[RPBE//rev-vdW-DF2] surface reaction SiClOCH(CH2N(CH3)2)(CH3)(ads) → SiOCH(CH2N(CH3)2)(CH3)(ads) + Cl(ads) on NiSi2(111) with Si termination (remark: not checked against measurements): energy of reaction with all species adsorbed separately = -0.20 eV